Calculated properties

When HgMgSeTe (No. 160) is calculated with PET-OMat-S (machine-learned potential) (remark: without LO-TO splitting), the highest zone-center phonon is 274 cm-1.

When MgCd2SeTe2 (No. 71) is calculated with r²SCAN (remark: without LO-TO splitting), the highest zone-center phonon is 201 cm-1.

We ran PBEsol on Nb5Pd2 (No. 139) (remark: without LO-TO splitting) and found that its highest zone-center phonon is 243 cm-1.

When MnAu5Ag2 (No. 139) is calculated with r2SCAN+rVV10 (remark: without LO-TO splitting), the highest zone-center phonon is 171 cm-1.

We ran PET-OMat-S (machine-learned potential) on Ta3SnC4 (No. 6) (remark: without LO-TO splitting) and found that its highest zone-center phonon is 1094 cm-1.

When LuWN3 (No. 12) is calculated with MACE-MPA-0 (machine-learned potential) (remark: doubtful: it relaxed to a cell whose proportions differ from the given one's by over 8%; without LO-TO splitting), the highest zone-center phonon is 924 cm-1.

We ran PBEsol on cubic manganese(III) oxide (remark: without LO-TO splitting) and found that its highest zone-center phonon is 582 cm-1.

We ran MACE-MPA-0 (machine-learned potential) on Pd4Cu5 (No. 139) (remark: without LO-TO splitting) and found that its highest zone-center phonon is 209 cm-1.